When trigonal Al₂NP(112̄0) (P3m1) (3.4 Å film) is calculated with MACE-MPA-0 (machine-learned potential), the E_surf is 0.62 J/m².

When the (100) surface of α-ZrSi (Pnma) (10.5 Å film) is calculated with DFT-PBEsol (remark: doubtful: it includes the strain energy of another functional's geometry), the E_surf is 2.63 J/m².

We ran DFT-PBE on orthorhombic LaSbO₄(010) (Pbcn) (12.9 Å film) (remark: doubtful: it includes the strain energy of another functional's geometry) and found that its E_surf is 0.92 J/m².

When FeB-type TiSi(010) (Pnma) (7.3 Å film) is calculated with DFT (LDA) (remark: doubtful: it includes the strain energy of another functional's geometry), the E_surf is 2.26 J/m².

We ran DFT-PBE on orthorhombic PdNiSi₂(100) (Pmn2₁) (5.1 Å film) (remark: doubtful: it includes the strain energy of another functional's geometry) and found that its E_surf is 1.62 J/m².

When the (111) surface of Cu3Ni (Pm-3m) (8.2 Å film) is calculated with BLYP (remark: doubtful: it includes the strain energy of another functional's geometry), the E_surf is 0.87 J/m².

We ran RPBE+SOC on fcc Pt(110) (12.5 Å film) (remark: doubtful: it includes the strain energy of another functional's geometry) and found that its E_surf is 1.63 J/m². In the lab, Pt (Fm-3m) shows a mean surface energy of 2.28 J/m² (polycrystal).

We ran DFT-PBE on rock-salt MnO(110) (9.4 Å film) (remark: not the ground state) and found that its E_surf is 1.11 J/m².

We ran DFT-PBE on tetragonal ZrHfN₂(110) (P4/mmm) (4.5 Å film) (remark: doubtful: it includes the strain energy of another functional's geometry) and found that its E_surf is 1.49 J/m².

We ran DFT-PBEsol on tetragonal HfZrC₂(110) (P4/mmm) (7.0 Å film) (remark: doubtful: it includes the strain energy of another functional's geometry) and found that its E_surf is 1.93 J/m².

When monoclinic Co₂GeSi(001) (P2₁) (4.5 Å film) is calculated with DFT-PBE (remark: doubtful: it includes the strain energy of another functional's geometry), the E_surf is 1.68 J/m².

When the (100) surface of NbCrN (P4/nmm) (4.5 Å film) is calculated with DFT-PBEsol (remark: doubtful), the E_surf is 3.40 J/m².